Q: What does r2SCAN+rVV10 give for Ti₃CN₂ (space group Cmcm, orthorhombic)?
A: The formation energy is -1.7 eV/atom.

Task: estimate the PET-OMAD-S (machine-learned potential) result for Ta₅W₄ (110) (space group I4/mmm, tetragonal) (13.7 Å film).
Answer: surface energy 2.9 J/m2

Task: estimate the DFT-r2SCAN result for a neutral Si vacancy (site 1 of 3) in SnGe₁₂Si₃ (space group Pm, monoclinic) (32-atom cell).
Answer: mean outward shift of the defect site's first shell of neighbours -0.009 Å and largest shift of a host atom 0.373 Å

Task: estimate the SOGGA11 result for Lu incorporated on the Ta sublattice in Ta₂Si (space group I4/mcm, tetragonal) (1 in 16).
Answer: substitution energy 0.6 eV

Q: What does r2SCAN+rVV10 give for CrCo₃Te₄Br₄ (space group P1, triclinic) (remark: doubtful: the gap is so narrow that the bands may be inverted)?
A: The hole mass (harmonic mean over directions) is 1.525 m_e.

Q: What does DFT-r2SCAN give for CuNi3V4O14 (space group P1) (remark: doubtful)?
A: The hole mass (harmonic mean over directions) is 3.938 m_e.

Task: estimate the TASK result for Ti3Ir2Ga3 (space group P-62m).
Answer: density of states within about 0.4 eV of the Fermi level 0.356 states/eV per atom

Q: What does rev-vdW-DF2 give for LaRu₂GeN (100) (space group Cmcm, orthorhombic) (7.9 Å film) (remark: doubtful: it includes the strain energy of another functional's geometry)?
A: The surface energy is 1.9 J/m2.

Task: estimate the DFT-PBEsol result for a neutral Co vacancy in Fe3Co2Ni7 (space group Amm2) (24-atom cell).
Answer: density of states within about 0.4 eV of the Fermi level 0.844 states/eV per atom, spin polarisation near the Fermi level -49.08 %, net spin moment of the cell 30 μB and largest spin moment on one atom 2.862 μB

Q: What does DFT-HSE06 give for Hf₃AlN (space group Cmcm, orthorhombic)?
A: The density of states within about 0.4 eV of the Fermi level is 0.378 states/eV per atom.

Task: estimate the DFT-PBEsol result for a neutral In antisite on the Co site in LaCoIn₅ (space group P4/mmm, tetragonal) (28-atom cell).
Answer: density of states within about 0.4 eV of the Fermi level 0.481 states/eV per atom

Q: What does PET-OMat-S (machine-learned potential) give for FeCo₃Pt (010) (space group P2₁/m, monoclinic) (7.2 Å film)?
A: The surface energy is 2.3 J/m2.

Q: What does DFT-PBEsol give for EuAl₂Ge₂ (space group P3̄m1, trigonal)?
A: The calculated band gap is 0.0 eV.

Q: What does DFT-r2SCAN give for Lu5Sn3O (space group Fmmm)?
A: The lattice constant a is 11.28 Å, the lattice constant b is 11.29 Å and the lattice constant c is 13.48 Å.

Task: estimate the DFT-PBEsol result for Sb incorporated on the In sublattice in cubic InAs (space group F4̄3m, cubic) (1 in 16) (remark: doubtful).
Answer: substitution energy 1.6 eV

Q: What does DFT-r2SCAN give for Mo₆CoIr (space group Pm3̄, cubic)?
A: The magnetic moment is 0.3 μB/atom.

Q: What does DFT-PBEsol give for ScZrRuGa (space group P4mm, tetragonal)?
A: The bulk modulus is 130 GPa.

Task: estimate the DFT-r2SCAN result for a neutral Si vacancy in Sc2Co2Si (space group C2/m) (35-atom cell).
Answer: mean outward shift of the defect site's first shell of neighbours 0.051 Å and largest shift of a host atom 0.062 Å

Q: What does DFT-HSE06 give for Sc₄AlInN₆ (space group Cmmm, orthorhombic) (remark: doubtful: two programs disagree under PBEsol)?
A: The hole mass (harmonic mean over directions) is 0.470 m_e.

Q: What does vdW-DF3-opt1 give for TaPt2SeS4Te (space group Cm) (remark: doubtful: it includes the strain energy of another functional's geometry)?
A: The energy of mixing from TaPt2Se5Te and TaPt2S5Te in the Cm structure is -17.81 meV/atom.

Q: What does SevenNet-l3i5 (machine-learned potential) give for YNi₄GaAl₂ (112̄0) (space group R3̄m, rhombohedral) (8.0 Å film)?
A: The surface energy is 1.3 J/m2.

Task: estimate the DFT-r2SCAN result for CaYO₂Cl (010) (space group C2/m, monoclinic) (5.9 Å film).
Answer: surface energy 0.9 J/m2

Task: estimate the DFT (LDA) result for a neutral Ga vacancy (site 2 of 2) in Ga₃Al₄N₇ (space group C2/m, monoclinic) (42-atom cell) (remark: doubtful: the moment doesn't fit the electron count, so bands are partly filled on this k-mesh).
Answer: calculated widest gap near the Fermi level 2.271 eV and calculated gap between filled and empty levels 0.000 eV

Q: What does r2SCAN+SOC give for Ba₂PtPdGa₆ (112̄0) (space group R3̄m, rhombohedral) (13.1 Å film)?
A: The work function is 3.6 eV.